NbRhBa$_2$O$_6$ (No. 63) was studied in DFT-r2SCAN, where its formation energy equals -2.64 eV/atom.